Calculated properties

Ru2SiGe (No. 4) by DFT (r2SCAN) => energy of mixing from RuSi and RuGe in the P213 structure 14.67 meV/atom